compound; space group; functional; result
tetragonal MnAl2CrN4; I-4, No. 82; DFT (r2SCAN); "calculated density 4.11 g/cm³; energy relative to competing phases 182 meV/atom; cohesive energy (E_coh) 5.13 eV per atom"
trigonal RbErMgBr6; P312, No. 149; DFT (r2SCAN); ε∞ (r2SCAN) 2.85